DFT results

r²SCAN+rVV10 run on LuRhGe2 (Immm, orthorhombic) finished: bulk modulus = 132 GPa
r²SCAN+rVV10 run on Zr3As (P42/n, tetragonal), (110)-oriented surface finished: work function = 3.22 eV